Computed values

NbCuSe₂ (P6₃mc), neutral Nb vacancy, 32-atom simulation cell by DFT-PBEsol → density of states within about 0.4 eV of the Fermi level 0.298 states/eV per atom
BaPdSi₃ (I4mm), Sn-on-Si substitution (5-fold site), 1 out of 15 by DFT-PBEsol → density of states within about 0.4 eV of the Fermi level 0.333 states/eV per atom
Nb₄W₂C₅ (C2) by HISS → density of states within about 0.4 eV of the Fermi level 0.291 states/eV per atom
Sr₂Pd₃ZnSi₄ (C222), Pb-on-Si substitution (site 3 of 3), 1 out of 12 by DFT-r2SCAN → density of states within about 0.4 eV of the Fermi level 0.376 states/eV per atom
PdRh₂S₄ (I4₁/amd), neutral antisite S on the Rh sublattice, 28-atom simulation cell by DFT (LDA) → density of states within about 0.4 eV of the Fermi level 0.501 states/eV per atom
CdO (Fm3̄m) by DFT-HSE06 (remark: doubtful: the average over energy may be far from the value at the Fermi level itself, and can even change the other way) → density of states within about 0.4 eV of the Fermi level 0.022 states/eV per atom
NbSn₂Se₂S₄ (C2/m) by HISS → density of states within about 0.4 eV of the Fermi level 0.167 states/eV per atom
Sc₄RhNi₂Zn (R3̄m), Cd-on-Zn substitution, 1 out of 4 by r2SCAN+rVV10+SOC → density of states within about 0.4 eV of the Fermi level 0.619 states/eV per atom
B2 ScRu (Pm3̄m) by DFT-PBEsol → density of states within about 0.4 eV of the Fermi level 0.915 states/eV per atom
Ta₄Nb₂Si₂C₇P (P3m1), far configuration by HISS → density of states within about 0.4 eV of the Fermi level 0.339 states/eV per atom
Rh4ZnGe2 (P4/mmm), neutral Zn vacancy, 28-atom cell by HSEsol → density of states within about 0.4 eV of the Fermi level 0.331 states/eV per atom
Co₃NiMn₄ (Im3̄m) by AM05 → density of states within about 0.4 eV of the Fermi level 0.947 states/eV per atom, spin polarisation near the Fermi level 50.94 %, largest spin moment on one atom 2.915 μB
SrCu₃O₄ (Cmmm) by DFT-PBEsol → density of states within about 0.4 eV of the Fermi level 0.331 states/eV per atom, spin polarisation near the Fermi level 4.95 %, largest spin moment on one atom 0.185 μB
Zr₆IrTeSe (P6̄2c) by DFT (LDA) → density of states within about 0.4 eV of the Fermi level 0.732 states/eV per atom
Ba2TiNbO6 (Fm-3m) by WC → density of states within about 0.4 eV of the Fermi level 0.219 states/eV per atom
SrMg₄Ge₃ (P4/mmm), K-on-Sr substitution, 1 out of 4 by DFT-r2SCAN → density of states within about 0.4 eV of the Fermi level 0.161 states/eV per atom